DFT results

| compound | space group | method | electron band mass [mₑ] |
|---|---|---|---|
| CuMg2WO6 (copper magnesium tungsten oxide) | No. 14 | DFT-r2SCAN | 4.40 |
| CsCuIrBr6 (cesium copper iridium bromide) | No. 5 | r2SCAN+rVV10 | 9.50 |
| Co(OH)F | R3m | r2SCAN+U+rVV10 | 0.78 |
| C10H7Br2NO2 | No. 2 | r2SCAN+rVV10 | 9.20 |